Crystal, Symmetry, System, Method, Remark, Result
C substituting for Si at the Σ5 (210)[001] symmetric tilt grain boundary in fluorite NiSi2, -, one solute atom per 1.30 nm², r2SCAN, not checked against measurements; the solute relaxes over 1 Å off that site, "solute binding energy at the most stable site relative to a substitutional site in bulk NiSi₂, negative if bound -2.31 eV"
a free-standing (100) film of 6 cation layers cut from polar orthorhombic (Pca21) HfO2, -, "polar axis c, 1×2 cell, bare, doped with 2 Al for Hf and 1 O vacancy per 51 Å² cell, dopants in the second cation layer", r²SCAN on r²SCAN+rVV10 geometries, not checked against measurements; the doped film is only metastable, Al incorporation energy with corundum as the source and monoclinic HfO₂ as the sink 0.736 eV per Al; dopant-induced shift in the vacuum-level step ΔE_vac (dopant side minus far side) -0.08 eV
amorphous SiO2 with 4.1 OH per nm², -, "reaction O-H* + MoCl5 → O-MoCl4* + HCl at a full inhibitor layer of HCOOH (bound by HCOOH + OH* → CHO2* + H2O; 4.1 per nm²), less one molecule per cell,, 1.45 nm² cell", r²SCAN+rVV10, one patch of a glass that a learned potential made; the slab has a lower form, atoms-in-molecules (AIM) charge of the reacting O atom at the transition state -1.39 e; atoms-in-molecules (AIM) charge of the reacting H atom at the transition state 0.52 e; atoms-in-molecules (AIM) charge of the reacting Mo atom at the transition state 2.18 e; atoms-in-molecules (AIM) charge of the reacting Cl atom at the transition state -0.47 e
δ′-Al3Li, Pm-3m, "(001) top surface, current in that plane and perpendicular to [100], single crystal with fully diffuse surfaces", r²SCAN + a Boltzmann size-effect model, not checked against measurements; its bulk resistivity comes from a calculation that missed its lab check, resistivity at 295 K for a film thickness of 5 nm 11.1 uOhm cm; resistivity at 295 K for a film thickness of 10 nm 8.14 uOhm cm; resistivity at 295 K for a film thickness of 20 nm 6.42 uOhm cm
InGaZnO₄ in a low-density amorphous state at 4.75 g/cm³, -, "Ga atom (neighbours O at 1.84, 1.84 and 1.87 Å; H at 1.56 Å; nearest metal In at 2.99 Å; 1.56 Å from the defect) at interstitial H (charge -1; as H on metal; nearest metals Ga at 1.6 Å, Ga at 2.0 Å, Ga at 2.8 Å, Zn at 3.3 Å and In at 3.4 Å)", HSE06 on r²SCAN geometries, such values missed their lab check; a learned potential made the glass; usually not the lowest form at this charge, ⁷¹Ga NMR quadrupolar coupling parameter C_Q 20.4 MHz; electric-field-gradient (EFG) asymmetry η 0.55
O vacancy near the amorphous Al₂O₃/amorphous InGaZn₄O₇ interface, -, "3.0 Å deep in a-Al₂O₃ from interface 2, bonded to 3 Al, for E_F at the valence band edge of a-InGaZn₄O₇ and O₂ molecules as the reservoir", HSE06, one site in one model; includes a wider rearrangement of the stack; not converged with the cell's size; a lower structure may be missing; not checked against measurements, formation energy of the defect with charge q = +2 -0.04 eV
hexagonal Ru, P6₃/mmc, "Ir solute–vacancy exchange jump into a neighboring Ru site, d = 2.7 Å, Δ(x, y, z) = (1, 1, 0) in fractional coordinates", PBEsol + a wind-force scattering model, the same calculation in r2SCAN missed its lab check; its sign is often wrong in transition metals, "wind effective valence times resistivity, K, with the current parallel to the atomic jump (negative sign for a wind force along the electron flow) 53 uOhm cm"
the aqueous cleavage of the Si-O bond of Si(OH)2F-OSiH3 (a cluster model of SiO2) by H2PO4⁻, -, "3 further explicit waters, etchant at 1 mol/L, associative path", LC-ωPBE-D3(BJ)/SMD//B3LYP-D4, this method missed its lab check, "free energy of activation ΔG_act (25 °C, max. rise from reactants or any prior minimum) 46.3 kJ mol⁻¹; lg(k/s⁻¹) per bond from Eyring theory at 25 °C and c(etchant) = 1 mol/L 4.7"
hydroxylated α-Al₂O₃(0001) slab carrying 15.3 bridging OH groups per square nanometer of surface, -, "C atom (bonded to 3 H and Al; one of 2 alike) of intact adsorbed AlMe2Cl, θ = 0.73 nm⁻²", r²SCAN ΔSCF on r²SCAN+rVV10 geometries, "its lab check passed, but had no case like this", "C 1s binding energy (referenced to the vacuum level of the adsorbate-free surface, calibrated to one measured line) 287.38 eV"
[Ru(H₂O)₆]3+ + C₆H₁₅NO₃ = [Ru(C₆H₁₅NO₃)(H₂O)₃]3+ + 3 H₂O (aqueous), -, "ligand, in any protonation state: triethanolamine", r²SCAN-D4/SMD//B3LYP-D4 with no outer waters, the same calculation in ωB97M-V/SMD missed its lab check; the method's mean absolute error on like measurements is 8.8 log units, base-10 logarithm of the binding constant K at 25 °C 20.9
gas-phase metathesis [NiCl₂(tmeda)] + AlH(CH₃)₂ → [NiHCl(tmeda)] + Al(CH₃)₂Cl, -, tmeda: tetramethylethylenediamine, r²SCAN-D4//ωB97X-D3(BJ), not checked against measurements; a ground state's spin is unsure, enthalpy change from reactants to products at 298 K -8.9 kJ mol⁻¹
"wurtzite Al₀.₇₅Sc₀.₂₅N alloyed with Zn and Si at 2.08% and 2.08% of the cation sites, respectively", -, "stress-free, Al₃₄Sc₁₂SiZnN₄₈ SQS supercell, one configuration", LDA, not checked against measurements, a-axis lattice constant 3.197 Å; unit-cell dimension along the c axis 4.958 Å
atomic nitrogen adsorbed on molybdenum (111), -, -, rev-vdW-DF2, -, net Bader charge of the adsorbate -1.29 e; ΔΦ upon adsorption (1 adsorbate per 1.2 nm²) 0.00 eV; highest harmonic vibrational frequency of the adsorbate 499 cm^-1
oxygen vacancy in amorphous In–Ga–Zn–O (In:Ga:Zn = 4:2:3), -, "simulation cell of 168 atoms, sample ID 3, Fermi level at the conduction band bottom, energies vs. ½O₂", HISS, a learned potential made the glass; not checked against measurements, min. E_f over sites (charge state 0) 2.66 eV
ScF3(100) at its fivefold site, -, "reaction Sc* + 3 F* + HCOOH(g) → Sc vacancy + ScF2(HCOO)(g) + HF(g) at a top Sc atom (originally bonded to 5 F), 1.62 nm² cell", RPBE//r²SCAN+rVV10, r2SCAN+rVV10 missed its lab check on which materials etch; the vacancy's form may be peculiar to r2SCAN+rVV10, overall reaction energy per removed atom 4.44 eV
tetragonal WSi₂, I4/mmm, "In_W, element-rich limits at μ_i = μ_i(pure element) or where a vacancy formation energy reaches zero, other compounds neglected", PBEsol on r²SCAN geometries, not checked against measurements; may not be converged with the cell's size, dissolution energy of In from bulk In (W-rich) 5.23 eV; dissolution energy of In from bulk In (Si-rich) 3.89 eV
a-In–Ga–Zn–O with cation ratio In:Ga:Zn = 3:1:1, -, "O atom (of a hydroxyl; neighbours In at 2.07 Å (which has 5 O), In at 2.26 Å (7 O); H at 0.983 Å; 0.98 Å from the defect) at interstitial H (charge -1; as a hydroxyl; nearest metals In at 2.4 Å, In at 2.5 Å, In at 2.9 Å, Ga at 2.9 Å and Ga at 3.3 Å)", r2SCAN, "not checked against measurements; a learned potential made the glass; metals trap two of the electrons, and in HSE06 such forms are almost never as stable as charge +1; without the cell's charged background, about 0.2 eV higher per unit of positive charge; with the core hole its sign may differ", initial-state O 1s core-level shift (CLS) from the mean O binding energy in the defect-free film -0.10 eV; initial-state O 1s core-level shift (CLS) from the same atom's binding energy in the pristine structure -0.53 eV
isolated neutral Na–Au atom pair, -, "lowest electronic state found, relative to the separated-atom limit", scalar-relativistic MP2, not checked against measurements, interatomic potential energy U(r) at r = 1.1 Å 69.12 eV; interatomic potential energy U(r) at r = 1.2 Å 44.62 eV; interatomic potential energy U(r) at r = 1.4 Å 17.90 eV; interatomic potential energy U(r) at r = 1.5 Å 11.05 eV; interatomic potential energy U(r) at r = 1.6 Å 6.499 eV; interatomic potential energy U(r) at r = 1.8 Å 1.358 eV
the reaction AlH2(Cp)* → AlH2* + (Cp)* on Al/Sc-terminated Al3Sc(111), -, -, optB88-vdW//rev-vdW-DF2, this method puts whole depositions too far uphill, reaction energy with each species adsorbed separately -0.92 eV
clean Al(111), -, "C atom (bonded to 2 H, O and C) of intact adsorbed EtOH, θ = 0.91 nm⁻²", RPBE ΔSCF on r²SCAN+rVV10 geometries, not checked against measurements; the hole is probably overscreened in this small cell, "core-level C 1s binding-energy shift (relative to C bonded to 2 H, O and C in gaseous EtOH, after adding the adsorbate-free surface's work function) -1.04 eV"
"silicon (100) surface, 2×1 dimer reconstruction, with one hydrogen atom on each dimer atom", -, "reaction Si-H* + SnCl4 → Si-Cl* + SnHCl3, 1.18 nm² surface unit cell", r²SCAN+rVV10, this method missed its lab check on barriers, activation barrier relative to the adsorbed state 1.01 eV; apparent barrier (transition state vs. separated reactants) 0.63 eV
wurtzite InN, P63mc, "As on In's site, charge +2, no free-carrier scattering, 1e20 defects/cm³, averaged over directions", r²SCAN + T-matrix and Boltzmann transport, this method missed its lab check on dopants that give free carriers; the defect's scattering is probably a little low, suppression of the phonon thermal conductivity at room temperature 46 %; increase in inverse thermal conductivity at room temperature 7.4 m K/kW
Si₂Ge≡Ge• centre near the SiO₂/relaxed Si₀.₂₅Ge₀.₇₅(001) interface, -, "1.4 Å into the Si0.25Ge0.75 from interface 1, total charge +1, reaction: Ge-H + H in a bond of the channel → bare Ge + H2", r²SCAN + transition-state theory with a kT/h prefactor, one path at one site in one model; the reactants have a lower arrangement; the same calculation in HSE06 missed its lab check, "log10 k_f (k_f in s⁻¹, ZPE-corrected) at 125 °C 4.3; log10 k_f (k_f in s⁻¹, ZPE-corrected) at 400 °C 8.1"
(011̄2) GaF₃ at the fivefold site, -, "reaction Ga(hfac)2* + F* → Ga vacancy + GaF(hfac)2(g) at a top Ga atom (originally bonded to 5 F), surface unit cell of 2.01 nm²", HSE06-D3(BJ)//r²SCAN+rVV10, not checked against measurements; a state may be metastable, desorption energy of the etching product 3.05 eV
an adlayer of NH2 on Si-terminated C49-TiSi2(021) (axes a < c < b), -, 1.36 nm² cell, RPBE//rev-vdW-DF2, not checked against measurements, "adlayer formation energy per adsorbate at 0.7/nm², with gaseous NH₃ and H₂ as reference states -0.89 eV; adlayer formation energy per adsorbate at 3.7/nm², with gaseous NH₃ and H₂ as reference states -0.53 eV; adlayer formation energy per adsorbate at 5.2/nm², with gaseous NH₃ and H₂ as reference states -0.43 eV; adlayer formation energy per adsorbate at 7.4/nm², with gaseous NH₃ and H₂ as reference states -0.32 eV"
"TiO₂ in the rutile structure with Ti partially replaced by Sc and P (1 and 1, respectively, in 8 formula units)", -, "lowest-energy configuration found, relaxed to zero stress, space group Cm", r²SCAN+rVV10, not checked against measurements, average Ti bond length 1.940 Å; shortest nearest-neighbour bond length at Ti sites 1.829 Å; effective number of nearest neighbors around Ti 5.6; largest deviation of Ti from its ideal lattice site 0.15 Å; average P bond length 1.659 Å; shortest nearest-neighbour bond length at P sites 1.578 Å
cubic BN, F4̄3m, "(111) coherent twin boundary, rotation twin, n = 2×10²⁰ cm⁻³", r2SCAN, -, expansion normal to the fault plane 0.019 Å
isolated neutral B–Mo atom pair, -, energetically most favorable electronic state identified, scalar-relativistic r²SCAN, -, excitation energy from the lowest to the next electron configuration found at 1.3 Å 0.09 eV; excitation energy from the lowest to the next electron configuration found at 1.4 Å 0.11 eV; excitation energy from the lowest to the next electron configuration found at 1.5 Å 0.01 eV; excitation energy from the lowest to the next electron configuration found at 1.6 Å 0.09 eV
monoclinic ZrO₂, P2₁/c, "F_O, charge +1, on the O site with 3 Zr at 2.05 to 2.16 Å, atom: O with 4 Zr at 2.12 to 2.30 Å, 4.3 Å from the defect", r²SCAN ΔSCF, such values missed their lab check, "oxygen 1s core-electron binding energy minus its value at the same site in the defect-free lattice 0.40 eV; O 1s BE shift referenced to the mean over O sites in the pristine host 0.63 eV; initial-state term of ΔE_B(O 1s) (defective minus perfect crystal, same site) 0.37 eV; ΔE_B(O 1s) due to final-state effects (vs. the same site in the pristine host) 0.03 eV"
zinc blende BP, -, "F_P, charge state 0, optimized geometry with off-center F", r2SCAN, -, F self-force constant along the softest principal axis 3.1 eV/Å²; F self-force constant in the principal direction of intermediate stiffness 3.1 eV/Å²; on-site force constant of F along the stiffest direction 19.1 eV/Å²
HCl(ads) on IrAl(110) with Al/Ir termination, -, -, rev-vdW-DF2, this method missed its lab check, adsorption energy (negative values indicate binding) -0.27 eV
monolayer NbOBr₂ (NbOI₂ type), -, "with +4% biaxial strain applied, after relaxing an initially polar structure", PBEsol with spin-orbit coupling, not checked against measurements, valence band maximum relative to the vacuum above (at X) -5.517 eV; conduction band edge at Y with respect to the vacuum level above the slab -4.513 eV